First-principles data

| Crystal | Symmetry | Case | Theory | Remark | Result |
|---|---|---|---|---|---|
| Pb4SSe3 | R-3m | +2% uniaxial strain along [11-20], other dimensions held | PBEsol | - | average nearest-neighbor distance ⟨d$_{NN}$⟩ 3.014 Å; minimum first-shell coordination distance d$_{min}$ of S 2.963 Å; longest S–neighbour distance in the first coordination sphere 3.002 Å |
| intermetallic NiPt | P4/mmm, no. 123 | on the lattice of NiFe | PBE | - | average nearest-neighbor distance ⟨d$_{NN}$⟩ 2.515 Å; average distance from the Pt site to its 12 nearest neighbors 2.520 Å |
| BaSrTi$_{2}$O$_{6}$ (barium strontium titanium oxide) | P4mm, no. 99 | +1.6% biaxial strain in the (001) plane, other dimensions held | PBE | - | average nearest-neighbor distance ⟨d$_{NN}$⟩ 2.092 Å; minimum first-shell coordination distance d$_{min}$ of O 1.826 Å; longest O–neighbour distance in the first coordination sphere 2.023 Å |
| Sn2SbVO6 | Pmm2 | on the lattice of Pb2SbVO6 | PBEsol | - | average nearest-neighbor distance ⟨d$_{NN}$⟩ 1.992 Å; average distance from the Sn site to its 6 nearest neighbors 2.543 Å |
| CrN (chromium nitride) | Fm$\bar{3}$m, no. 225 | on the lattice of NbN | PBEsol | - | average nearest-neighbor distance ⟨d$_{NN}$⟩ 2.186 Å; average distance from the Cr site to its 6 nearest neighbors 2.186 Å |
| SrCd$_{2}$Si$_{2}$ (strontium cadmium silicide) | P$\bar{3}$m1, no. 164 | on the lattice of SrAl2Si2 | r²SCAN | - | average nearest-neighbor distance ⟨d$_{NN}$⟩ 2.681 Å; average distance from the Cd site to its 4 nearest neighbors 2.609 Å |
| Si$_{3}$C | R3m, no. 160 | -3% uniaxial strain along [0001], other dimensions held | PBEsol | doubtful: the k-mesh, or the interpolation on it, may be too coarse | average nearest-neighbor distance ⟨d$_{NN}$⟩ 1.986 Å; minimum first-shell coordination distance d$_{min}$ of C 1.875 Å; longest C–neighbour distance in the first coordination sphere 1.969 Å |
| PbTe | - | sheet | PBEsol | - | average nearest-neighbor distance ⟨d$_{NN}$⟩ 2.988 Å; vertical distance between the top and bottom atoms 3.317 Å; lattice parameter along the a axis 4.551 Å; average distance from the Te site to its 5 nearest neighbors 3.186 Å |
| Na$_{12}$Au$_{2}$CuAgO$_{8}$ | Amm2, no. 38 | -3% biaxial strain in the (001) plane, other dimensions held | PBE | - | average nearest-neighbor distance ⟨d$_{NN}$⟩ 2.108 Å; minimum first-shell coordination distance d$_{min}$ of O 1.799 Å; longest O–neighbour distance in the first coordination sphere 2.433 Å |
| CaAl$_{2}$ZrO$_{6}$ (calcium aluminum zirconium oxide) | R32, no. 155 | on the lattice of CaAl2TiO6 | r²SCAN | - | average nearest-neighbor distance ⟨d$_{NN}$⟩ 1.916 Å; average distance from the Zr site to its 3 nearest neighbors 2.044 Å |
| Hf$_{3}$ZrO$_{8}$ (hafnium zirconium oxide) | Amm2, no. 38 | +1.5% biaxial strain in the (001) plane, other dimensions held | PBE | - | average nearest-neighbor distance ⟨d$_{NN}$⟩ 2.079 Å; minimum first-shell coordination distance d$_{min}$ of O 2.074 Å; longest O–neighbour distance in the first coordination sphere 2.092 Å |
| Ba$_{2}$BiPbN$_{6}$ (barium bismuth lead nitride) | C2/m, no. 12 | on the lattice of Ba2BiPbO6 | PBE | - | average nearest-neighbor distance ⟨d$_{NN}$⟩ 2.338 Å; average distance from the N site to its 2 nearest neighbors 2.187 Å |